DFT results

Calculations on a HfZrCS(0001) slab (No. 164) (slab: large) with r2SCAN yield a r2SCAN-calculated adsorption energy E_ads for CO of -1.64 eV.

With r2SCAN, we obtain for a Re3Ir11Al16(100) slab (No. 65) (slab: large) a r2SCAN-calculated adsorption energy E_ads for CO of -0.92 eV.

Calculations on the (01-12) surface of Sc3Ti4WN8 (R-3m) with r2SCAN yield a r2SCAN-calculated adsorption energy E_ads for CO of -1.86 eV.

Calculations on a Ni3CrMo2O12(001) slab (No. 2) (slab: large) with r2SCAN yield a r2SCAN-calculated adsorption energy E_ads for CO of -0.78 eV.

Calculations on a KAg2Au3(10-11) slab (No. 191) with r2SCAN yield a r2SCAN-calculated adsorption energy E_ads for CO of -0.61 eV.

Calculations on a Hf5Ru8In5(110) slab (No. 87) with r2SCAN yield a r2SCAN-calculated adsorption energy E_ads for CO of -2.48 eV.

With r2SCAN, we obtain for a Ta3In2C2(0001) slab (No. 164) a r2SCAN-calculated adsorption energy E_ads for CO of -0.04 eV.

With r2SCAN, we obtain for a Pd3Pb3Bi4(001) slab (No. 69) (slab: large) a r2SCAN-calculated adsorption energy E_ads for CO of -1.06 eV.

With r2SCAN, we obtain for the (100) surface of Os3Ir7Al11 (Cmmm) a r2SCAN-calculated adsorption energy E_ads for CO of -0.87 eV.

With r2SCAN, we obtain for the (10-10) surface of Hf2ZrCN2 (P63/mmc) a r2SCAN-calculated adsorption energy E_ads for CO of -1.62 eV.